Computed values

We ran RPBE//rev-vdW-DF2 on RuH on the Al-terminated (100) surface of RuAl (remark: the same calculation in rev-vdW-DF2 missed its lab check) and found that its formation energy (against Ru(s) and H2(g)) is 0.79 eV. When the reaction B-O + NH3 → B-NH2 + H-O of one molecule with one B-O bond in borophosphosilicate glass with a 3:2:14 molar ratio of boron to phosphorus to silicon (model composition Si28B6P4O75) (at one B–O–Si linkage of 149° chosen for a low-energy product, scissile bond 1.36 Å, 3 O around the attacked B, 1 B and 1 Si around the leaving O) is calculated with r2SCAN on r2SCAN+rVV10 geometries (remark: barely checked against measurements; the glass is a bond-switching model; probably about 0.2 eV too low, to judge by coupled cluster on molecules), the transition-state energy (relative to the free gas and the empty glass) is 0.86 eV and the activation barrier (from the molecule's lowest state beside the bond) is 1.55 eV. We ran r2SCAN+rVV10 on rev-vdW-DF2 geometries on an ordered monolayer of the thiol C8H18S (R-SH → RS* + ½ H2, R = octyl) on pristine Cu(111) (remark: this kind of calculation missed its lab check; without the metal adatoms that real thiolates bind) and found that its packing density with the lowest energy per molecule (out of 3.64, 4.55 and 5.21) is 3.64 molecules/nm². When the reaction WCl6* + SiH3* → WCl5* + SiH3Cl* on W(110) is calculated with r2SCAN+rVV10//rev-vdW-DF2 (remark: the same calculation in rev-vdW-DF2 missed its lab check; close to its periodic image, so may depend on the cell's size; only an estimate, as no saddle converged; further bonds break past the saddle), the activation barrier from the separately adsorbed reactants is 0.33 eV. When a H interstitial defect neighboring a Zn monovacancy in wurtzite OZn (P63mc) (charge 0, spin 1/2, about C1 symmetry, nucleus: O with 3 Zn at 1.90 to 1.91 Å, 3.46 Å from the atom with the most spin, mean of 2 alike) is calculated with r2SCAN on HSE06 geometries, the quadrupole coupling eQVzz/h of ¹⁷O is 2.71 MHz and the net spin on the atom (in its Voronoi cell) is 0.046 electrons. We ran r²SCAN on a H interstitial defect neighboring B incorporated on the Ga sublattice in cubic AsGa (charge state -1) (remark: such values missed their lab check; one k-point can split like atoms by about 0.3 eV) and found that its initial-state As 3d binding-energy shift from the perfect crystal (mean over 3 atoms 2.1 Å from the defect's centre) is -0.15 eV, its initial-state As 3d binding-energy shift from the perfect crystal (one atom 3.4 Å from the defect's centre) is -0.94 eV, its initial-state As 3d binding-energy shift from the perfect crystal (mean over 3 atoms 3.8 Å from the defect's centre) is -0.24 eV and its initial-state As 3d binding-energy shift from the perfect crystal (one atom 5.3 Å from the defect's centre) is -0.25 eV. We ran transition-state theory on HSE06-D3(BJ)//r2SCAN+rVV10 on the reaction O-SiH(NMe2)2* + O3 → O-Si(NMe2)2(OOOH)* (oxidant's insertion; following O-H* + SiH(NMe2)3 → O-SiH(NMe2)2* + HNMe2; the grafted Si is bonded to one O of the surface) on hydroxylated α-cristobalite SiO2(101) with 4.9 single silanols per nm² (1.63 nm² simulation cell) (remark: not checked against measurements; one determinant describes ozone poorly) and found that its log10 of the rate of crossing the barrier in s⁻¹ (from the gas at 1 Torr, per free site, 100 °C) is 2.4, its log10 of the rate of crossing the barrier in s⁻¹ (from the gas at 1 Torr, per free site, 200 °C) is 2.5, its log10 of the rate of crossing the barrier in s⁻¹ (from the gas at 1 Torr, per free site, 300 °C) is 2.6, its log10 of the rate of crossing the barrier in s⁻¹ (from the gas at 1 Torr, per free site, 400 °C) is 2.7, its log10 of the rate constant of crossing the barrier in s⁻¹ (from the adsorbed state, 100 °C) is 11.1 and its log10 of the rate constant of crossing the barrier in s⁻¹ (from the adsorbed state, 200 °C) is 11.7. We ran RPBE//r2SCAN+rVV10 on the etch step (*Si)2SiBr2 + Br2(g) → (*Si)SiBr3 + *SiBr (Br2 breaking the Si-Si back bond; once the site has reacted with 1 HBr) on Si(111) covered by 1 ML H (one per top Si atom) (in-plane supercell area: 1.15 nm2) (remark: not checked against measurements) and found that its adsorption energy before reaction (negative if bound) is 0.15 eV and its reaction energy (from the separated reactants to the product, at the best site found) is -0.16 eV.